Calculated properties

## rock-salt TiN
DFT (r2SCAN) results
resistivity at 300 K of a square wire 8 nm wide in r2SCAN, with any correction for spin-orbit coupling: 20.9 μΩ cm
Drude lifetime of the electrons at 300 K in r2SCAN, with any correction for spin-orbit coupling: 4.8 fs
phonon-limited resistivity at 77 K by Ziman's formula in r2SCAN, with any correction for spin-orbit coupling: 1.17 μΩ cm
plasma energy in r2SCAN, with any correction for spin-orbit coupling: 7.86 eV
rise of the phonon-limited resistivity with temperature at 300 K in r2SCAN, with any correction for spin-orbit coupling: 0.435 % per K
ratio of the highest to the lowest resistivity by direction: 1.00

## alpha-MnSO4
Boltzmann equation in r2SCAN+U results
share of the lattice thermal conductivity that is tunnelling between modes at 300 K by the Boltzmann equation in r2SCAN+U: 8.00 %
mean width of the phonons, as a share of their frequency, in r2SCAN+U at 300 K: 2.8 %

## Bi6ZrO12 in R-3, rhombohedral
DFT (r2SCAN) results
remark: the magnetic order is undecided
largest atomic moment: 0.15 μB
magnetisation: 0.08 T
size of the spin polarisation at Fermi level: 64 %
lead of parallel spins over the best other order: 4 meV per magnetic atom

## Mn2FeGe in F-43m, cubic, (1 1 0)-oriented surface
DFT (r2SCAN) results
surface energy: 1.49 J/m²

## CsKTe in P4/nmm, tetragonal
Boltzmann equation in r2SCAN+rVV10 results
share of the lattice thermal conductivity that is tunnelling between modes at 300 K by the Boltzmann equation in r2SCAN: 6.00 %
ratio of the best direction's lattice thermal conductivity to the worst's at 300 K by the Boltzmann equation in r2SCAN: 1.26
lattice thermal conductivity in its worst direction at 300 K by the Boltzmann equation in r2SCAN: 0.76 W/(m K)
mean width of the phonons, as a share of their frequency, at 300 K by the Boltzmann equation in r2SCAN: 3.50 %
mean lattice thermal conductivity at 300 K by the Boltzmann equation in r2SCAN: 0.89 W/(m K)

## IrAu7 in Fm-3m, cubic
DFT (r2SCAN) results
density: 19.14 g/cm³
energy above competing phases: 176 meV/atom
cohesive energy: 3.71 eV/atom
states at Fermi level: 0.59 per eV per atom

## CaCu2S2 in P-3m1, trigonal
DFT (r2SCAN) results
electronic permittivity by r2SCAN: 7.41

## ZnMnTeO6 in P42nm, tetragonal, temperature: 300
r2SCAN+U results
remark: without scattering by spins
lattice thermal conductivity in its best direction at 300 K by the Boltzmann equation in r2SCAN+U: 16.61 W/(m K)
mean lattice thermal conductivity with one isotope of each element at 300 K by the Boltzmann equation in r2SCAN+U: 16.13 W/(m K)
lattice thermal conductivity along a at 300 K by the Boltzmann equation in r2SCAN+U: 15.28 W/(m K)
lattice thermal conductivity along b at 300 K by the Boltzmann equation in r2SCAN+U: 15.28 W/(m K)
lattice thermal conductivity along c at 300 K by the Boltzmann equation in r2SCAN+U: 16.61 W/(m K)